Calculated properties

the reaction Ru(C6H6)(chd)* → Ru(chd)* + C6H6* on Al-terminated RuAl(100) precovered with 22.3 Ru per nm² (1.61 nm² cell, chd: 1,3-cyclohexadiene) was studied in optB88-vdW//rev-vdW-DF2 (remark: the same calculation in rev-vdW-DF2 missed its lab check on clean surfaces' barriers; the saddle has no imaginary mode on a rigid slab; the program warned about an electronic state; the search may have missed a lower arrangement of the layer; an earlier saddle may be higher), where its apparent activation barrier, referenced to the gas-phase reactant equals -6.60 eV.
Within HSE06 on r2SCAN+rVV10 geometries, wurtzite AlN alloyed with Be and Ti at 16.7% and 16.7% of the cation sites, respectively (cell relaxed to zero stress, single Al32Be8Ti8N48 SQS, all units switched together via the layered hexagonal phase) (remark: not checked against measurements) is found to have a polarization reversal barrier of 136.8 meV per formula unit.
the HF2⁻-induced splitting of the Zr–O bond in a water-solvated zirconium silicate cluster (Zr(OSiH3)2(OH)-OSiH3) (microsolvated by 3 extra waters, 1 mol/L etchant, metal binds the entering ligand first) was studied in ωB97M-V/C-PCM//B3LYP-D4 (remark: this method missed its lab check; the change with temperature is unreliable; another path, with a much lower barrier, may be taken instead; the metal has fewer neighbors than in many solids, so may react far more easily than its film; the metal may hold too few waters; ωB97M-V's barriers on metals are below measured ones; forms with a further bridge, which can be much lower, were left out), where its log10 of the pseudo-first-order Eyring rate constant per bond in s⁻¹ at 80 °C and 1 mol/L etchant equals 2.5.
the W(CO)6/GaN(10-10) adsorption system with a bare substrate (coverage 1.01 per nm², reacted: split into WC6O5 (on Ga and N) and O (on Ga), 1 C-O bond opened) was studied in rev-vdW-DF2//r2SCAN+rVV10 (remark: not checked against measurements; other products may be lower), where its reactive adsorption energy from the gas (negative if exothermic) equals -3.56 eV.